| Crystal | Symmetry | System | Functional | Formation energy [eV/atom] |
|---|---|---|---|---|
| CrHfO5 | P21, #4 | - | r²SCAN+rVV10 | -2.61 |
| Ce3EuErN5 | P21/m, #11 | - | r²SCAN | -1.69 |
| MgSb2SiTe6 | P3 | no spin | r²SCAN+rVV10 | -0.27 |
| ordered Cs0.25Rb0.75Au | R-3m, #166 | - | r²SCAN | -0.32 |
| B2Te3S6 | R-3c, #167 | - | r²SCAN | -0.12 |
| BeCN2 | Cmc21, #36 | - | r²SCAN | -0.41 |
| Tl6SeS2 | P31m, #157 | - | HSE06+D3 | -0.36 |
| Ba2Ge2Bi | P21/m, #11 | - | r²SCAN | -0.76 |
| ZnWN2 | P63mc | - | r²SCAN | -0.42 |
| Ba3Sr4Gd3Lu3NiTe12 | R3, #146 | - | r²SCAN | -1.67 |
| Co2Zn | P-3m1, #164 | - | r²SCAN+rVV10 | 0.03 |
| CaBe(CO3)2 | C2, #5 | - | HSEsol | -2.23 |
| AuInMoS4 | P2, #3 | - | r²SCAN+rVV10 | -0.64 |
| ordered Tl2Se0.8S0.2 | P4/n, #85 | - | HSE06+D3 | -0.34 |
| CaAl2TaS6 | P-1, #2 | - | r²SCAN | -1.39 |
| LaFe4Al8 | P1, #1 | - | r²SCAN | -0.28 |